Task: estimate the PBEsol result for BaZnGaSn2 in I-4m2.
Answer: resistivity ρ at 300 K 32 μΩ cm

Task: estimate the r²SCAN result for α-Si3N4 in P31c (+4.5% biaxial strain in the (11-20) plane).
Answer: E_strain 62.37 meV atom⁻¹ and average in-plane stress (σxx + σyy)/2 (tensile > 0) 20.41 GPa

Task: estimate the TASK result for RbGaSbH in No. 156.
Answer: CBM effective mass 0.09 m₀

Task: estimate the r²SCAN result for Ra4S3O in No. 12 (remark: without LO-TO splitting).
Answer: highest-frequency Γ mode without LO–TO splitting 270 cm-1

Q: What does PET-OMat-S (machine-learned potential) give for InGa6P5As2 in No. 160 (-2.25% uniaxial strain along [11-20])?
A: The E_strain is 3.967 meV atom⁻¹ and the uniaxial stress (+ tensile, − compressive) is -2.521 GPa.

Q: What does rVV10 give for Ga2Si4O11 in No. 2?
A: The V/N is 14 A^3/atom.

Q: What does HSE12s give for NbMnRuIr in No. 216 (-0.5% biaxial strain in the (111) plane)?
A: The total magnetic moment per atom is 1.2 Bohr magnetons per atom.

Q: What does vdW-DF3-opt2 give for CsKPbF6 in No. 156 (remark: doubtful: the cell is unstable against strain in DFT)?
A: The Voigt–Reuss–Hill shear modulus is 11.93 GPa, the Hill Young's modulus EH is 31.13 GPa, the Poisson's ratio (Hill) is 0.305, the longitudinal wave velocity of the polycrystalline aggregate is 2.895 km s⁻¹, the vt (polycrystal) is 1.533 km s⁻¹ and the Debye temperature ΘD from the average sound velocity is 194.9 K.

Task: estimate the PBEsol result for GaAl2As3 in No. 21.
Answer: mh* (harmonic average over directions) 0.182 m₀, Voigt–Reuss–Hill shear modulus 40.45 GPa, Hill Young's modulus EH 102.0 GPa, Poisson's ratio (Hill) 0.261 and Vickers hardness (empirical model) 6.108 GPa

Task: estimate the HISS result for CoNi8 in No. 139.
Answer: V/N 11 A^3/atom

Q: What does PBEsol give for Cu2Ge in No. 225 (remark: without LO-TO splitting)?
A: The highest-frequency Γ mode without LO–TO splitting is 231 cm-1.

Q: What does r²SCAN give for La2CdO2 in I4/mmm?
A: The B0 is 57 GPa.